First-principles data

Crystal, Space group, Functional, Result
CoAuS2, R-3m, r²SCAN, mean Bader atomic volume of gold 23.4 Å3; mean Bader atomic volume of cobalt 9.0 Å3; mean Bader atomic volume of sulfur 17.5 Å3
silver potassium carbonate (KAgCO3), Pcca, r²SCAN, V_zz at the K nucleus 0.97 ×10²¹ V/m²; η of the EFG at K 0.39; magnitude of C_Q(K) 1.41 MHz; highest zero-field quadrupole resonance frequency of the K nuclei 0.722 MHz; V_zz at the Ag nucleus -17.9 ×10²¹ V/m²; η of the EFG at Ag 0.00
BiKrF7, P21/c, r2SCAN+rVV10, heat of formation -1.4 eV atom⁻¹
BaY2PdO5, P4/mbm, HSE06, computed E_gap 3.9 eV